- (11$\bar{2}$0)-oriented SrCa$_{2}$N$_{2}$ surface in #164, film thickness 7.9 Å: PBEsol+D3 theoretical energy band gap 0.81 eV
- (010)-oriented zinc molybdate surface in #14, film thickness 10.2 Å: HSE06 hybrid DFT theoretical energy band gap 5.32 eV [experimental value: bulk ZnMoO4 (wolframite, P2/c): band gap = 3.22 eV]
- (010)-oriented Mg$_{5}$Rh$_{6}$Sn surface in #65, film thickness 19.7 Å: HISS theoretical energy band gap 0.00 eV
- (10$\bar{1}$0)-oriented Pd$_{6}$SnTe$_{2}$ surface in #189, film thickness 19.3 Å: r2SCAN meta-GGA theoretical energy band gap 0.00 eV
- ZrAuZn2 in F-43m, (110) surface, 9.1 Å film: HSE06 hybrid DFT theoretical energy band gap 0.00 eV
- Ca2AlBiO6 in P21/c, (010) surface, 5.6 Å film: TM theoretical energy band gap 1.25 eV
- RuNi5 in Pmmn: HISS theoretical energy band gap 0.00 eV
- InSb$_{5}$Te$_{9}$ in #8: HSE06+D3 theoretical energy band gap 0.28 eV